Simulation summary

Ga vacancy near the Al₂SiO₅/GaN(0001) interface, 4.1 Å into GaN from interface 2, N-face GaN (0001̄) / Al₂SiO₅, 4-fold N coordination by hybrid DFT (HSE06) (remark: one site in one model; the defect moves or rebonds away from this site; not converged with the cell's size; this method missed its lab check) => transition level above valence band of amorphous Al2SiO5 (+2/0) 2.11 eV, transition level below conduction band of amorphous Al2SiO5 (+2/0) 3.61 eV